DFT results

OFR2 run on Ca3Au9Sn2 intermetallic (C2/m) finished: calculated band gap = 0.00 eV
HSE06 hybrid DFT run on LiSc2NbN4 (lithium scandium niobium nitride) (Fmm2) finished: calculated band gap = 1.63 eV